We ran HSE06 on r2SCAN geometries on shear displacement of 1/3[1-100] across the (0001) slip plane in SiC (carborundum) (P63mc) (6H glide set, free electron density ne = 2×10²⁰ /cm³) (remark: not checked against measurements) and found that its unstable stacking energy, atoms relaxed only perpendicular to the fault plane is 3148 mJ/m² and its GSFE at full slip (normal relaxation only) is -10.3 mJ/m². We ran LDA on r2SCAN geometries on slip by 1/3[-12-10] on (10-10) in Zr (P63/mmc) (under 2% compressive biaxial strain in the plane) (remark: not checked against measurements) and found that its unstable stacking energy, atoms relaxed only perpendicular to the fault plane is 51.6 mJ/m². We ran r²SCAN on slip by 1/2[1-10] on (111) in ZnS (F-43m) (in the shuffle set, under 3% compressive strain along the plane's normal, counting the work against that constant stress) (remark: not checked against measurements) and found that its unstable stacking energy, atoms relaxed only perpendicular to the fault plane is 997 mJ/m², its u_max/u_slip on the γ-line, with relaxation only perpendicular to the slip plane is 0.5 and its maximum restoring stress, relaxation along the plane normal only is 8.85 GPa. We ran HSE06 on r2SCAN geometries on shear displacement of 1/2[1-10] across the (111) slip plane in BN (boron nitride) (F-43m) (on the shuffle plane, slip plane compressed equibiaxially by 2%) (remark: not checked against measurements) and found that its γus (normal and lateral relaxation) is 7247 mJ/m². We ran r²SCAN on shear displacement of 1/3[-12-10] across the (10-10) slip plane in InP (indium monophosphide) (P63mc) (cut through the narrow interlayer gap, 1.20 Å wide) (remark: not checked against measurements) and found that its γus (normal and lateral relaxation) is 1490 mJ/m² and its fractional slip displacement at the energy maximum, with lateral as well as normal relaxation is 0.5. When shear displacement of 1/3[-12-10] across the (10-10) slip plane in GaP (gallium monophosphide) (P63mc) (cut through the narrow interlayer gap, 1.11 Å wide) is calculated with r²SCAN (remark: not checked against measurements), the γus (normal and lateral relaxation) is 1782 mJ/m² and the fractional slip displacement at the energy maximum, with lateral as well as normal relaxation is 0.5. We ran PBEsol on r2SCAN geometries on shear displacement by [100] across the (011) plane in MoSi2 (moly disilicide) (I4/mmm) (slip between atomic layers 0.97 Å apart, 2% in-plane biaxial tension) (remark: not checked against measurements) and found that its unstable stacking energy, atoms relaxed only perpendicular to the fault plane is 1913 mJ/m². We ran r²SCAN on shear displacement of 1/6[11-2] across the (111) slip plane in GaAs (gallium monoarsenide) (F-43m) (glide set) (remark: not checked against measurements) and found that its unstable stacking energy, atoms relaxed only perpendicular to the fault plane is 1332 mJ/m², its u_max/u_slip on the γ-line, with relaxation only perpendicular to the slip plane is 0.5, its maximum restoring stress, relaxation along the plane normal only is 18.82 GPa and its GSFE at full slip (normal relaxation only) is 52.5 mJ/m². When slip by [010] on (101) in IrSi (Pnma) (between atomic planes 1.69 Å apart, axes b < a < c) is calculated with PBEsol on r2SCAN geometries (remark: not checked against measurements), the γus (normal and lateral relaxation) is 1029 mJ/m². When slip by 1/2[1-10] on (111) in CaF2 (Fm-3m) (between atomic planes 0.79 Å apart, between its closer planes) is calculated with HSE06 on r2SCAN geometries (remark: not checked against measurements; the crystal is soft or unstable, so it depends on the cell's height), the unstable stacking energy, atoms relaxed only perpendicular to the fault plane is 2264 mJ/m².